First-principles data

| compound | space group | theory | remark | result |
|---|---|---|---|---|
| Sm(SO4)(OH) | P21/c | DFT (r2SCAN) | - | electron effective mass me* at 4° to [101] 1.4 m_0; electron mass 21° off the a-axis 2.3 m_0; me*[010] 7.0 m_0 |
| TcOF3 | P2_12_12_1 | DFT (r2SCAN) | - | E(VB) − E(VB−1) in the spin channel of the valence-band maximum 0.00 eV |
| K2Tl(CO3)2 | C2/m | DFT (r2SCAN) | - | C 2p orbital occupancy per atom 1.4; occupied C 2p band centre relative to EF -6.57 eV; O 2p orbital occupancy per atom 4.8; occupied O 2p band centre relative to EF -3.77 eV |
| Sr2Ag2ZrS5 | C2/m | DFT (r2SCAN) | - | second-order elastic constant C11 89.8 GPa; second-order elastic constant C12 40.9 GPa; second-order elastic constant C13 58.1 GPa; second-order elastic constant C22 126 GPa; second-order elastic constant C23 43.2 GPa; second-order elastic constant C33 107 GPa |
| Ba6ZnCo5Si6O24 | P1 | hybrid DFT (HSE06) | - | largest sphere-integrated Co moment magnitude 2.51 Bohr magnetons |
| HfZrSbAs | P63mc | DFT (r2SCAN) | - | V/N 22.0 Å^3/atom |
| Ru2P | P-62m | DFT (r2SCAN) | elastically unstable | second-order elastic constant C11 250 GPa; second-order elastic constant C12 412 GPa; second-order elastic constant C13 165 GPa; second-order elastic constant C33 373 GPa; second-order elastic constant C44 130 GPa |
| GdY2SbO7 | Cmcm | DFT (r2SCAN) | - | average QTAIM atomic volume of Gd 14.8 Å^3; average QTAIM atomic volume of Y 12.2 Å^3; average QTAIM atomic volume of Sb 9.0 Å^3; average QTAIM atomic volume of O 14.1 Å^3 |